Simulation summary

Crystal & Symmetry & System & Method & Remark & Result \\
\hline
wurtzite aluminum nitride & P6$_3$mc, #186 & $\mathrm{Si_{Al}}$-$\mathrm{Ti_{Al}}$ pair, charge -1, spin 3/2, about C1 symmetry, nucleus: N with 4 Al at 1.85 to 1.91 Å, 3.51 Å from the atom with the most spin & HSE06 & - & a$_{iso}$(¹⁴N) 15.2 MHz; dipolar hyperfine coupling T of ¹⁴N (A∥ = A$_{iso}$ + 2T) 0.91 MHz; ¹⁴N nuclear quadrupole coupling constant -0.21 MHz; asymmetry parameter of the electric-field-gradient (EFG) tensor 0.09; Voronoi atomic spin population ρ 0.080 electrons; PAW-sphere s spin population of the atom 0.015 electrons \\
beta-silicon nitride & - & $\mathrm{Hf_{Si}}$-$\mathrm{Si_{N}}$ pair, charge 0, spin 1/2, on the N site with 3 Si at a mean 1.74 Å, about C1 symmetry, nucleus: N with 3 Si at 1.71 to 1.72 Å, 3.87 Å from the atom with the most spin & PBEsol on HSE06 geometries & - & a$_{iso}$(¹⁴N) 12.1 MHz; dipolar hyperfine coupling T of ¹⁴N (A∥ = A$_{iso}$ + 2T) 1.16 MHz; ¹⁴N nuclear quadrupole coupling constant -2.01 MHz; Voronoi atomic spin population ρ 0.024 electrons \\
cubic boron nitride & - & $\mathrm{C_{N}}$-$\mathrm{Si_{B}}$ pair, charge +1, spin 1/2, about C3v symmetry, nucleus: N with 4 B at 1.56 Å, 4.24 Å from the atom with the most spin, mean of 3 alike & r2SCAN on HSE06 geometries & probably depends on the cell's size; in a test radical the isotropic part was over 25% off the all-electron value & a$_{iso}$(¹⁴N) 1.17 MHz; dipolar hyperfine coupling T of ¹⁴N (A∥ = A$_{iso}$ + 2T) 1.06 MHz \\